DFT (r2SCAN) predicts that germanium incorporated on the phosphorus sublattice (Ge_{P}) in In3PSb2 in P-3m1 (1 in 4) has a D(E) averaged from about 0.4 eV below to about 0.4 eV above EF of 0.483 states/eV per atom. DFT (r2SCAN) predicts that Cd substituting for In in PtIn2 in Fm-3m (1 in 16) has a D(E) averaged from about 0.4 eV below to about 0.4 eV above EF of 0.392 states/eV per atom.